Calculated properties

RbAu₃S₂ (space group C2/m); PBE (remark: doubtful); m_h* (harmonic average over directions): 1.522 m_0
GaAl2N3 (space group Cm), +1.5% biaxial strain in the (010) plane, other dimensions held; PBEsol; m_h* (harmonic average over directions): 0.646 m_0; E_strain: 6.765 meV atom⁻¹; average of the two in-plane principal stresses (tension taken as positive): 6.707 GPa
Cs₂SrV₄O₁₂ (space group P4/mmm), +3% [001] uniaxial strain; PW91 (remark: doubtful); m_h* (harmonic average over directions): 3.283 m_0
ordered Sr₀.₅Ca₀.₅TiO₃ (space group I4mm); rev-vdW-DF2; m_h* (harmonic average over directions): 1.240 m_0